1. bare Si(100), with buckled dimers (p(2×2)), surface Si atom (bonded to 3 Si, and to Ta of the adsorbate; 0.3 Å below the adsorbate-free surface's top heavy atom) beside reacted TaCl5 (split into Cl4Ta (on Si) and Cl (on Si)), coverage 0.85 per nm²: r2SCAN+rVV10 (remark: other products may be lower) shortest Si–Si bond length 2.36 Å, longest Si–Si bond length 2.44 Å, Si–Ta(ads) bond length 2.49 Å